First-principles data

When TaVSbTe₆ (P1̄) is calculated with r2SCAN+rVV10, the ρ_calc is 6.88 g/cc, the ΔE vs. competing phases is 50 meV atom⁻¹, the crystal binding energy relative to isolated atoms is 3.77 eV atom⁻¹ and the density of states at the Fermi energy is 0.18 per eV per atom.

We ran r2SCAN+rVV10 on Ag₄P₃ (P1̄) and found that its ρ_calc is 6.80 g/cc, its ΔE vs. competing phases is 45 meV atom⁻¹, its crystal binding energy relative to isolated atoms is 3.31 eV atom⁻¹ and its density of states at the Fermi energy is 0.13 per eV per atom.

When FeNiSi₄ (P4/mmm) is calculated with r²SCAN, the ρ_calc is 4.93 g/cc, the ΔE vs. competing phases is 29 meV atom⁻¹, the crystal binding energy relative to isolated atoms is 4.95 eV atom⁻¹ and the density of states at the Fermi energy is 0.34 per eV per atom.

When SnWO3 (R3m) is calculated with r2SCAN+rVV10, the ρ_calc is 7.71 g/cc, the ΔE vs. competing phases is 157 meV atom⁻¹ and the crystal binding energy relative to isolated atoms is 5.83 eV atom⁻¹.

When SnGe₅Si (P222₁) is calculated with r²SCAN, the ρ_calc is 5.06 g/cc, the ΔE vs. competing phases is 27 meV atom⁻¹ and the crystal binding energy relative to isolated atoms is 3.88 eV atom⁻¹.

When MgPNS2 (P21/c) is calculated with r2SCAN+rVV10, the ρ_calc is 2.53 g/cc, the ΔE vs. competing phases is 153 meV atom⁻¹ and the crystal binding energy relative to isolated atoms is 4.09 eV atom⁻¹.

When MoO₂F (P4/mbm) is calculated with r2SCAN+rVV10, the ρ_calc is 4.34 g/cc, the ΔE vs. competing phases is 104 meV atom⁻¹, the crystal binding energy relative to isolated atoms is 5.41 eV atom⁻¹ and the density of states at the Fermi energy is 0.36 per eV per atom.

We ran r2SCAN+U+rVV10 on CrSnF₇ (P2₁) and found that its ρ_calc is 4.35 g/cc and its ΔE vs. competing phases is 24 meV atom⁻¹.

When Mg₃GeO₅ (R3̄m) is calculated with r²SCAN, the ρ_calc is 4.11 g/cc, the ΔE vs. competing phases is 9 meV atom⁻¹ and the crystal binding energy relative to isolated atoms is 5.23 eV atom⁻¹.

We ran r2SCAN+rVV10 on BiCu(CO₃)₂ (P2₁) and found that its ρ_calc is 5.34 g/cc, its ΔE vs. competing phases is 47 meV atom⁻¹ and its crystal binding energy relative to isolated atoms is 5.19 eV atom⁻¹.

We ran r²SCAN on YVCo₃ (Fm3̄m) and found that its ρ_calc is 7.20 g/cc, its ΔE vs. competing phases is 149 meV atom⁻¹, its crystal binding energy relative to isolated atoms is 4.59 eV atom⁻¹ and its density of states at the Fermi energy is 0.71 per eV per atom.

We ran r²SCAN on rhombohedral La₂Co₇ and found that its ρ_calc is 8.25 g/cc, its ΔE vs. competing phases is 91 meV atom⁻¹, its crystal binding energy relative to isolated atoms is 4.49 eV atom⁻¹ and its density of states at the Fermi energy is 0.90 per eV per atom.

When Li6Mn2ON2S (R3m) is calculated with r²SCAN, the ρ_calc is 2.92 g/cc, the ΔE vs. competing phases is 112 meV atom⁻¹ and the crystal binding energy relative to isolated atoms is 3.67 eV atom⁻¹.

We ran r2SCAN+rVV10 on NdPd₂Sn (Pnma) (without spin polarization) and found that its ρ_calc is 9.67 g/cc and its density of states at the Fermi energy is 0.508 per eV per atom.

When LaLuTe₃ (Cmcm) is calculated with r2SCAN+rVV10, the ρ_calc is 7.10 g/cc, the ΔE vs. competing phases is 0 meV atom⁻¹ and the crystal binding energy relative to isolated atoms is 4.99 eV atom⁻¹.

When Mn₂Au₂O₅ (C2/m) is calculated with r2SCAN+U, the ρ_calc is 7.93 g/cc, the ΔE vs. competing phases is 76 meV atom⁻¹ and the density of states at the Fermi energy is 0.14 per eV per atom.